Computed values

* LaPdSn4 (Cmcm, No. 63): DFT-r2SCAN nearest neighbours (Pd–Sn) 2.67 Å, nearest neighbours (Sn–Sn) 3.12 Å, nearest neighbours (La–Sn) 3.34 Å
* Mg3Ti4(PO4)6 (P-1, No. 2): r²SCAN+U nearest neighbours (P–O) 1.49 Å, nearest neighbours (Ti–O) 1.88 Å, nearest neighbours (Mg–O) 1.99 Å
* Bi2Cu2InO4Te2 (I4/mmm, No. 139): r²SCAN+rVV10 nearest neighbours (Bi–O) 2.22 Å, nearest neighbours (In–O) 2.33 Å, nearest neighbours (Cu–Te) 2.59 Å
* Mg5Ag4Zn (P4/mmm, No. 123): DFT-r2SCAN nearest neighbours (Mg–Zn) 2.84 Å, nearest neighbours (Mg–Ag) 2.85 Å
* SmCoSb3 (Pbcm): DFT-r2SCAN nearest neighbours (Co–Sb) 2.56 Å, nearest neighbours (Sb–Sb) 3.00 Å, nearest neighbours (Sm–Sb) 3.19 Å
* Hf4CoCuAs2 (Pm): DFT-r2SCAN nearest neighbours (Cu–As) 2.42 Å, nearest neighbours (Co–As) 2.43 Å, nearest neighbours (Hf–Co) 2.60 Å, nearest neighbours (Hf–Cu) 2.72 Å
* CsICl3 (I4/mmm, No. 139): r²SCAN+rVV10 nearest neighbours (I–Cl) 2.54 Å, nearest neighbours (Cs–Cl) 4.09 Å
* Ta2CoAs (P2_1/m, No. 11): DFT-r2SCAN nearest neighbours (Co–As) 2.34 Å, nearest neighbours (Ta–Co) 2.51 Å
* RbGaZrBr6 (P-31c, No. 163): r²SCAN+rVV10 nearest neighbours (Zr–Br) 2.64 Å, nearest neighbours (Ga–Br) 3.03 Å, nearest neighbours (Rb–Br) 3.35 Å
* Sr5Cr2N7 (P-1): DFT-r2SCAN nearest neighbours (Cr–N) 1.71 Å, nearest neighbours (Sr–N) 2.55 Å
* K3TaTe3S (R3m, No. 160): r²SCAN+rVV10 nearest neighbours (Ta–S) 2.23 Å, nearest neighbours (Ta–Te) 2.64 Å, nearest neighbours (K–S) 3.12 Å
* MgZn3 (R-3m, No. 166): DFT-r2SCAN nearest neighbours (Zn–Zn) 2.54 Å, nearest neighbours (Mg–Zn) 2.95 Å